{"formula": "uncovered W(100) substrate", "case": "one impact of a neutral 25 eV He atom, θ = 0°, trajectory passing 1.86 Å from one outermost W and 1.91 Å from a second outermost W, substrate at 0 K, snapshot at the projectile's peak force", "xc": "r2SCAN molecular dynamics", "remark": "one trajectory, not a mean", "F_net on the projectile [eV/Å]": 80.8, "projectile–nearest W distance [angstrom]": 1.04, "depth of the incident particle beneath the highest host atom (negative when above) [angstrom]": 6.99, "projectile KE [eV]": 1.27}
{"formula": "hydroxylated monoclinic HfO2(-111), with 2.3 terminal OH, 2.3 bridging OH and 2.3 H2O per nm²", "case": "one impact of a neutral 50 eV Ar atom, incident along the normal, on a line that passes 1.16 Å from H 0.2 Å above the top and 1.18 Å from O 0.3 Å below the top, slab at 0 K, at the moment of the greatest force on the projectile", "xc": "r2SCAN molecular dynamics", "remark": "one trajectory, not a mean", "F_net on the projectile [eV/Å]": 47.3, "projectile–nearest Hf distance [angstrom]": 1.69, "depth of the incident particle beneath the highest host atom (negative when above) [angstrom]": 1.94}
{"formula": "monolayer of WSe2", "case": "one impact of a neutral 25 eV Ar atom, incident along the normal, aimed at a point 0.1 Å from the highest atom, which is Se, on a line that passes 0.10 Å from Se at the top and 1.81 Å from W 1.7 Å below the top, slab at 0 K, at the moment of the greatest force on the projectile", "xc": "r2SCAN molecular dynamics", "remark": "one trajectory, not a mean", "F_net on the projectile [eV/Å]": 47.9, "projectile–nearest Se distance [angstrom]": 1.57, "depth of the incident particle beneath the highest host atom (negative when above) [angstrom]": -1.39, "projectile KE [eV]": 1.92}
{"formula": "Si(100)-(2×1):Cl (one Cl per dimer atom) after exchange of 3.4 Cl per nm² for F", "case": "one impact of a neutral 25 eV Ar atom, perpendicular incidence, target point 0.1 Å from the highest Si, line 0.58 Å from F lying 1.5 Å above the top and 0.10 Å from Si lying at the top, substrate at 0 K, snapshot at the projectile's force maximum", "xc": "r2SCAN molecular dynamics", "remark": "one trajectory, not a mean", "F_net on the projectile [eV/Å]": 26.7, "projectile–nearest F distance [angstrom]": 1.58, "depth of the incident particle beneath the highest host atom (negative when above) [angstrom]": -2.65, "projectile KE [eV]": 11.15}
{"formula": "bare TiN(100)", "case": "one impact of a neutral 25 eV Cl atom, incident along the normal, aimed at a point 0.1 Å from the highest Ti atom, on a line that passes 0.10 Å from Ti 0.2 Å below the top and 0.10 Å from N 2.2 Å below the top, slab at 0 K, at the moment of the greatest force on the projectile", "xc": "r2SCAN molecular dynamics", "remark": "one trajectory, not a mean", "F_net on the projectile [eV/Å]": 72.8, "projectile–nearest Ti distance [angstrom]": 1.40, "depth of the incident particle beneath the highest host atom (negative when above) [angstrom]": -1.16, "projectile KE [eV]": 2.55}
{"formula": "a-SiO₂ with F (reconstructed)", "case": "one impact of a neutral 5 eV O atom, θ = 0°, impact point 0.1 Å from the uppermost Si atom, impact parameter 0.89 Å to an F at +0.8 Å and 0.10 Å to an Si at −0.4 Å relative to the top, Ts = 0 K, at the instant of maximum projectile force", "xc": "r2SCAN molecular dynamics", "remark": "one trajectory, not a mean; a learned potential made the glass", "F_net on the projectile [eV/Å]": 8.5, "projectile–nearest F distance [angstrom]": 1.61, "depth of the incident particle beneath the highest host atom (negative when above) [angstrom]": -2.04}
{"formula": "uncovered Ru(0001) substrate", "case": "one impact of a neutral 50 eV Ar atom, incident along the surface normal, impact point 0.1 Å from the centre of the widest gap among the topmost atoms, path 1.46 Å from one top Ru and 1.58 Å from another top Ru, substrate at 0 K, snapshot at maximum force on the projectile", "xc": "r2SCAN molecular dynamics", "remark": "one trajectory, not a mean", "F_net on the projectile [eV/Å]": 52.5, "projectile–nearest Ru distance [angstrom]": 1.52, "depth of the incident particle beneath the highest host atom (negative when above) [angstrom]": 0.68, "projectile KE [eV]": 2.08}